First-principles data

At the HSE06 (relaxed in HSE06) level, a self-trapped hole center in the peroxide configuration (q = +2) in amorphous In-Ga-Zn oxide (2:1:2 cation ratio) (remark: a learned potential made the glass; not checked against measurements, and a related check on crystals missed) shows a standard deviation over sites at the top of the valence band of the effective correlation energy U of 0.35 eV. According to HSE06 (relaxed in HSE06), a self-trapped hole center in the peroxide configuration (q = +2) in amorphous In-Ga-Zn oxide (3:1:1 cation ratio) (remark: a learned potential made the glass; not checked against measurements, and a related check on crystals missed) has a standard deviation over sites at the top of the valence band of the effective correlation energy U of 0.35 eV.